Compound & Symmetry & System & Theory & Remark & Result & measured \\
\hline
thallium vanadium fluoride (Tl2VF6) & Fm-3m, No. 225 & uniaxial strain ∥ [111]: +0.8% & optB88-vdW & - & magnetic moment 0.1 μB per atom & - \\
LuZr4 & I4/m & on the lattice of ScZr4 & r²SCAN & - & phonon-induced electrical resistivity parallel to the basal plane at 300 K 65.57 μΩ-cm; ρ_c (phonon-limited, 300 K) 67.08 μΩ-cm; electron-phonon coupling constant λ 1.313; electron mean free path λ (300 K) 1.532 nm & - \\
Sc2SbTe & R3m, No. 160 & - & SCAN+rVV10 & - & mean density of states in a window of roughly ±0.2 eV centred on E_F 0.650 states/eV per atom; average Fermi velocity 3.076 10⁵ m/s; ΔE relative to R-3m 45.73 meV/atom & - \\
Sc-Au-In compound Sc3AuIn2 & P4/mmm, No. 123 & - & HSE12 & - & mean density of states in a window of roughly ±0.4 eV centred on E_F 0.490 states/eV per atom & - \\
tin titanium selenide (Sn2TiSe6) & C2/m, No. 12 & - & rVV10 & - & mean density of states in a window of roughly ±0.4 eV centred on E_F 0.421 states/eV per atom; Voigt–Reuss–Hill shear modulus 12.54 GPa; polycrystalline Young's modulus (Hill) 33.52 GPa; highest Gamma-point phonon wavenumber of the calculated cell 239.8 cm-1; Poisson's ratio (Voigt–Reuss–Hill average) 0.336 & - \\
Sr-Ni-Zn compound SrNi2Zn3 & P6/mmm, No. 191 & - & PBEsol & - & elastic stiffness coefficient c33 168.3 GPa; elastic stiffness coefficient c44 51.71 GPa; free-carrier plasma energy averaged over all directions 5.634 eV; intraband plasma frequency ω_p (E ∥ ab) 4.678 eV; c-axis unscreened plasma energy 7.175 eV; ρ × λ (directional average) 9.849 10⁻¹⁶ Ω m² & - \\
Ag4Sn2Se3STe2 & P1 & - & PBEsol & - & lowest ω_opt(Γ) (< 0 if imaginary) 21.05 cm-1 & - \\
CaZnOTe & P63mc & - & MS0 & - & electron effective mass m* 0.24 m_0 & - \\
magnesium boride (Mg2B) & P-3m1, No. 164 & - & HSE06 & - & elastic stiffness coefficient c33 120.9 GPa; elastic stiffness coefficient c44 24.95 GPa; Poisson's ratio (Voigt–Reuss–Hill average) 0.226; longitudinal acoustic velocity (polycrystalline average) 7.939 km/s; polycrystalline transverse sound velocity 4.722 km/s; θ_D from elastic constants 620.1 K & - \\
Hf3Bi & Pm-3n & - & PBEsol & - & lowest ω_opt(Γ) (< 0 if imaginary) 54.55 cm-1 & - \\
HgInPSe & R3m & - & r²SCAN & without LO-TO splitting & highest Γ-point phonon frequency 303 cm-1 & - \\
ScSb2 & I4/mcm & - & MS-B86bl & - & volume 25 Å³ per atom & - \\
Ag3AuTeSe & R3 & +0.8% biaxial strain in the (0001) plane & PBEsol & - & energy relative to the unstrained structure 0.843 meV/atom; mean in-plane normal stress in the tension-positive convention 0.733 GPa & - \\
gadolinium zirconium oxide (Gd3ZrO) & P-4m2, No. 115 & - & r²SCAN & - & formation energy per atom -1.1 eV atom⁻¹ & - \\
Ba2MgSbO6 & Fm-3m, No. 225 & - & PBEsol & - & formation energy per atom -2.3 eV atom⁻¹ & - \\
two-layer pseudowollastonite (CaSiO3) & C2/c & - & PBEsol & - & lowest ω_opt(Γ) (< 0 if imaginary) 64.70 cm-1; mean electronic dielectric constant ε_∞ 2.910; orientationally averaged refractive index in the long-wavelength limit 1.706 & refractive index 1.611 (pseudowollastonite, at 589 nm) \\